First-principles data

* CuRbCsAs (P2₁/m): r2SCAN+rVV10 electron density-of-states effective mass 0.41 m0, 300 K effective density of conduction-band states NC 6.5e+18 per cm³, energy of the next conduction band above the lowest one 0.57 eV, hole effective mass mp* 1.7 m0, hole density-of-states effective mass 1.8 m0, effective density of states in the valence band at 300 K 5.9e+19 per cm³
* Ti4Ru3Cu (Pmmm): r2SCAN average interband ε₂ between 800 and 2500 nm 29